{"compound": "the gas-phase ion-pair formation e⁻ + SiF(OH)2 → SiF(OH)⁺ + OH⁻ + e⁻", "method": "r2SCAN-D4//ωB97X-D3(BJ)", "remark": "not checked against measurements", "thermochemical threshold Eth(0 K) [eV]": 11.56}